DFT results

When monoclinic KHS$_{2}$O$_{7}$ in No. 14 is calculated with DFT-r2SCAN, the magnetic moment per atom is 0.00 μB/atom.

When Sc2NiIn2Sn4 in Cmmm is calculated with RPA on RPBE's orbitals, for r2SCAN+rVV10's lowest face, the surface energy in the random phase approximation is 0.96 J/m².

We ran r2SCAN+rVV10 on the (111) surface of cubic Cd$_{3}$Zr$_{3}$O in No. 227 and found that its surface energy γ is 1.44 J/m².

We ran DFT-HSE06 on monoclinic AlCuTeS in No. 9 and found that its calculated E$_{g}$ (direct) is 2.51 eV and its calculated E$_{g}$ (with SOC) is 2.45 eV.

When a Pd self-interstitial (Pd$_\text{i}$) in trigonal PdSrTeO$_{6}$ in No. 149 is calculated with the study of a defect (r2SCAN, against HSE06's band edges), the defect formation enthalpy at mid-gap E$_{F}$ under the growth conditions most favourable to the defect is 1.95 eV and the interstitial formation energy at mid-gap (elemental reference) is 1.54 eV.

We ran DFT-r2SCAN on hexagonal GaHf$_{4}$C$_{3}$ in No. 194 and found that its surface formation energy of the most favourable termination of the easiest face at the C-rich extreme is 1.64 J/m² and its electron work function for the energetically most favorable surface orientation and termination in the carbon-rich limit is 4.50 eV.

We ran DFT-HSE06 on orthorhombic Ta$_{12}$AuAg$_{3}$O$_{32}$ in No. 16 and found that its magnetic moment per atom is 0.00 μB/atom.

When the (001) surface of BaAu3In3 in Pmmn is calculated with r2SCAN+rVV10, the surface energy γ is 0.97 J/m².

We ran DFT-HSE06 on tetragonal InMgCuTe$_{3}$ in No. 122 and found that its calculated band gap E$_{g}$ is 1.50 eV.

When tetragonal Fe$_{3}$Mn$_{2}$Ge in No. 141 is calculated with DFT-r2SCAN, the maximum local magnetic moment is 3.33 μ_B, the magnetization is 2.21 T, the magnitude of the spin polarisation P at the Fermi energy is 12 % and the lowest energy among non-FM spin configurations, referenced to FM is 58 meV per magnetic atom.

We ran DFT-r2SCAN on monoclinic InZnAgS$_{3}$ in No. 8 and found that its crystallographic density D$_{x}$ is 4.66 g/cc, its energy above the lowest-energy combination of other phases is 21 meV/atom and its cohesive energy of the solid is 3.28 eV per atom.

We ran r2SCAN+rVV10 on VCl3·6H2O in P21/c and found that its G is 9 GPa and its elastic modulus is 23 GPa.